Calculated properties

low-cristobalite SiO₂(101) carrying 4.9 single silanol (≡Si–OH) sites per nm², etch step (*O)3SiCl + HF(g) + H2O(g) → (*O)2SiClF + *OH + H2O(g) (HF breaking the Si-O back bond, with H2O as the proton's relay), 1.63 nm² slab model; HSE06-D3(BJ)//r²SCAN+rVV10 with a CCSD(T) cluster correction (remark: r2SCAN+rVV10 missed its lab check on barriers; a better way to the gas may need less; a higher saddle may lie on the way; a lower path may exist); overall barrier (largest rise from any state to a later one, desorption included) 1.74 eV
fluorinated monoclinic HfO2(-111), with 18.3 F per nm², ligand transfer F* + AlCl(CH3)2 → Cl* + AlF(CH3)2, which hands Cl to a top Hf atom (originally bonded to 5 F and 3 O; already with 2 Cl in place of as many F; already 2.8 Å from its original site), 1.31 nm² cell; HSE06-D3(BJ)//r²SCAN+rVV10 (remark: r2SCAN+rVV10 missed its lab check on barriers; no saddle was found; the barrier from the intact adsorbed state is unknown; the starting surface has a lower form; the surface is metastable, as it has a lower form); overall barrier (largest rise from any state to a later one, desorption included) 1.60 eV